At the r2SCAN level, Au6 Ba1 Si2 in No. 123 shows an interband ε2 (0.5 eV) of 32, an interband ε2 (0.75 eV) of 25, an interband ε2 (1 eV) of 19, an interband ε2 (1.25 eV) of 12, an interband ε2 (1.5 eV) of 11 and an interband ε2 (2 eV) of 13. At the r2SCAN level, Al5 Mg1 Rh6 in No. 71 shows an interband ε2 (0.5 eV) of 15, an interband ε2 (0.75 eV) of 16, an interband ε2 (1 eV) of 22, an interband ε2 (1.25 eV) of 25, an interband ε2 (1.5 eV) of 22 and an interband ε2 (2 eV) of 17.